First-principles data

[r2SCAN] monoclinic CdNb2O6 (cadmium metaniobate) in No. 12: median energy of the optical transitions = 7.632 eV
[HSE06+BSE] hexagonal BiF3 (bismuth fluoride) in No. 194, at a pressure of 2.5 GPa: median energy of the optical transitions = 7.152 eV
[HLE16] tetragonal CsSrBi in No. 129, at a pressure of 1 GPa: median energy of the optical transitions = 3.771 eV
[TASK] hexagonal PbTe (lead(II) telluride) in No. 194, -1% axial strain in the [0001] direction: median energy of the optical transitions = 3.384 eV
[mBJ] orthorhombic Ag2HgGeS2Te2 in No. 39: median energy of the optical transitions = 4.255 eV
[PBEsol] monoclinic Hf4ZrTiN4O6 in No. 8, at a pressure of 6 GPa: median energy of the optical transitions = 6.619 eV
[TASK] orthorhombic AsF3 (arsenic(III) fluoride) in No. 40: median energy of the optical transitions = 11.64 eV
[optPBE-vdW] cubic Pb2FeH6 in No. 225: median energy of the optical transitions = 4.564 eV
[rSCAN] ScAl6GaN8 in P3m1: median energy of the optical transitions = 8.751 eV
[MS0] triclinic WSI4 in No. 2: median energy of the optical transitions = 2.188 eV
[r2SCAN] reidite (ZrSiO4) in I41/a, at 4 GPa: median energy of the optical transitions = 10.03 eV
[r2SCAN] SrTaNO2 in Pmc21, +2% uniaxial strain along [010], other dimensions held: median energy of the optical transitions = 6.468 eV, energy relative to the unstrained cell = 4.257 meV/atom, uniaxial stress, positive in tension = 5.233 GPa
[rev-vdW-DF2] AuS2Cl in C2221, +1% uniaxial strain along [100]: median energy of the optical transitions = 2.165 eV, energy relative to the unstrained cell = 0.692 meV/atom, uniaxial stress, positive in tension = 0.976 GPa
[PBEsol] cubic TlVBr6 in No. 216: median energy of the optical transitions = 1.231 eV
[TM] monoclinic SrAl2O4 (strontium aluminate) in No. 4, biaxial ε∥ = -1.5%, (010) plane: median energy of the optical transitions = 10.72 eV
[r2SCAN] LaBiAl2O6 in P-3m1, on the lattice of LaYAl2O6: median energy of the optical transitions = 8.784 eV
[r2SCAN] Sr2Sc2O5 in P4/mmm: median energy of the optical transitions = 8.358 eV
[TASK] trigonal RbAgSiCl6 in No. 149, at a pressure of 4 GPa: median energy of the optical transitions = 11.87 eV
[r2SCAN] LaAlSe2 in Cm, at 6 GPa: median energy of the optical transitions = 3.018 eV
[PBEsol] Li2AgF3 in P-3m1, at 3 GPa: median energy of the optical transitions = 7.937 eV
[r2SCAN] cubic La3Cu3Sb4 in No. 220: median energy of the optical transitions = 2.455 eV
[r2SCAN] monoclinic Mg2PbZnSe4 in No. 6: median energy of the optical transitions = 5.141 eV
[r2SCAN] tetragonal In4Al2Sb3As3 in No. 115: median energy of the optical transitions = 3.730 eV
[HLE16] fcc argon in No. 225: median energy of the optical transitions = 17.72 eV